Computed values

The band of the symmetric N-H stretch of NH2 bonded to Si (2 modes per cell) at the reacting site before the step N-H* + Hf(NMe2)4 → N-Hf(NMe2)3* + HNMe2 on amorphous Si3N4 with 4.3 NH2 and 4.3 NH per nm² (1.2 nm² cell) was studied in rev-vdW-DF2 (remark: not checked against measurements; one small patch, and a learned potential made the glass), where its infrared band strength per cell for out-of-plane polarisation equals 2.2 km/mol. Within PBEsol, the band of the antisymmetric C-H stretch of CH3 bonded to N (the highest in wavenumber of 3 such; one mode per cell) at the reacting site after the step O-H* + Hf(NEtMe)4 → O-Hf(NEtMe)3* + HNEtMe on Ge(100)-2×1 saturated with one OH and one H per dimer (OH groups aligned on one side of the row) (cell area 1.3 nm²) (remark: not checked against measurements; the product may have lower forms) is found to have an infrared band strength per cell for out-of-plane polarisation of 0.4 km/mol. Within rev-vdW-DF2, the band of the skeletal bend at N bonded to two C and Hf (mixed with the Hf-N stretch of N bonded to two C and Hf; bend of OH bonded to Hf and Zr; one mode per cell) at the reacting site after the step Zr-O-H* + Hf(NMe2)4 → Zr-O-Hf(NMe2)3* + HNMe2 (earlier: ZrCl4 binds at O-H and loses Cl as HCl, then H2O replaces the grafted group's Cl with OH, releasing HCl (three times)) on hydroxylated (101) face of α-cristobalite SiO2 with 4.9 OH nm⁻² present as single silanols (cell area 1.6 nm²) (remark: not checked against measurements; the product may have lower forms) is found to have an infrared band strength per cell for out-of-plane polarisation of 0.6 km/mol. The band of the O-H stretch of OH bonded to three Mg (9 modes per cell) at the reacting site before the step O-H* + Hf(NMe2)4 → O-Hf(NMe2)3* + HNMe2 on MgO(111) surface carrying 13.1 bridging OH groups per nm² (cell area 0.9 nm²) was studied in r2SCAN+rVV10 (remark: not checked against measurements), where its infrared band strength per cell for out-of-plane polarisation equals 20 km/mol. The band of the antisymmetric Hf-O stretch of OH bonded to three Hf (mixed with the antisymmetric Hf-O stretch of OH bonded to two Hf; one mode per cell) at the reacting site after the step O-H* + HfCl4 → O-HfCl3* + HCl on (001) facet of monoclinic HfO2 hydroxylated to 7.6 bridging OH sites per nm² (cell area 1.1 nm²) was studied in PBEsol (remark: not checked against measurements; the product may have lower forms; less sure, as it couples to atoms that were held), where its infrared band strength per cell for out-of-plane polarisation equals 14 km/mol. Within r2SCAN+rVV10, the band of the antisymmetric Si-O stretch of O bonded to two Si (one mode per cell) at the reacting site after the step O-H* + SiMe3(NMe2) → O-SiMe3* + HNMe2 on OH-functionalized Si(111) surface with one group bonded to each top-layer Si (cell area 1.2 nm²) (remark: not checked against measurements; an idealized termination; the product may have lower forms) is found to have an infrared band strength per cell for out-of-plane polarisation of 300 km/mol. The band of the symmetric N-C stretch of CH3 bonded to N (mixed with the motion of the slab's own bonds; 4 modes per cell) at the reacting site after the step C-H* + Hf(NMe2)4 → C-Hf(NMe2)3* + HNMe2 on H/diamond(111) (one H on each outermost C) (cell area 0.9 nm²) was studied in PBEsol (remark: not checked against measurements; the product may have lower forms; less sure, as it couples to atoms that were held), where its infrared band strength per cell for out-of-plane polarisation equals 19 km/mol. Within PBEsol, the band of the bend of IrH bonded to 9 Ir and Si (the higher in wavenumber of 2 such; one mode per cell) at the reacting site before the step SiH2Cl* → SiH2* + Cl* (earlier: SiH2Cl2 dissociates at its bond to Cl) on pristine Ir(111) slab (cell area 1.0 nm²) (remark: not checked against measurements; one H had left the Si atom beforehand, which the equation doesn't show) is found to have an infrared band strength per cell for out-of-plane polarisation of 1.0 km/mol. Within PBEsol, the band of the symmetric N-H stretch of NH2 bonded to N and Ru (one mode per cell) at the reacting site after the step N2H4 → NHNH2* + H* (N2H4 dissociates at a bond to H) on pristine Ru(0001) slab (cell area 1.0 nm²) (remark: not checked against measurements; the product may have lower forms) is found to have an infrared band strength per cell for out-of-plane polarisation of 0.8 km/mol. The band of the Mo-N stretch of NH2 bonded to Mo and N (mixed with the skeletal bend at NH bonded to two Mo and N; antisymmetric Mo-N stretch of NH bonded to two Mo and N; one mode per cell) at the reacting site after the step N2H4 → NHNH2* + H* (N2H4 dissociates at a bond to H) on pristine Mo(110) slab (cell area 1.1 nm²) was studied in r2SCAN+rVV10 (remark: not checked against measurements; the product may have lower forms), where its infrared band strength per cell for out-of-plane polarisation equals 0.2 km/mol. The band of the rock of CH3 bonded to C (mixed with the rock of CH2 bonded to C and O; the highest in wavenumber of 3 such; 3 modes per cell) at the reacting site after the step O-H* + Si(OEt)4 → O-Si(OEt)3* + EtOH on OH-terminated amorphous InGaZnO4 (6.9 OH nm⁻²) (cell area 1.2 nm²) was studied in r2SCAN+rVV10 (remark: not checked against measurements; one small patch, and a learned potential made the glass; the product may have lower forms), where its infrared band strength per cell for out-of-plane polarisation equals 6.1 km/mol. The band of the symmetric C-H stretch of CH3 bonded to O (2 modes per cell) at the reacting site after the step O-H* + SiPh(OMe)3 → O-SiPh(OMe)2* + MeOH on surface-hydroxylated α-Al2O3(0001) with bridge-bonded OH at an areal density of 15.3 nm⁻² (cell area 1.4 nm²) was studied in PBEsol (remark: not checked against measurements; the product may have lower forms; rough, from few k-points), where its infrared band strength per cell, summed over the two in-plane axes equals 66 km/mol. The band of the wag of NH2 bonded to Al (the lower in wavenumber of 2 such; one mode per cell) at the reacting site after the step N-H* + HfCl4 → N-HfCl3* + HCl on AlN(10-10), with one NH2 on each top Al and one H on each top N (0.9 nm² cell) was studied in PBEsol (remark: not checked against measurements; the product may have lower forms; less sure, as it couples to atoms that were held; rough, from few k-points), where its infrared band strength per cell, summed over the two in-plane axes equals 90 km/mol. Within PBEsol, the band of the umbrella of CH3 bonded to O (one mode per cell) at the reacting site before the step OMe* + H* → MeOH (earlier: MeOH dissociates at a bond to H) on bare Rh(111) (1.0 nm² cell) (remark: not checked against measurements) is found to have an infrared band strength per cell for out-of-plane polarisation of 0.8 km/mol.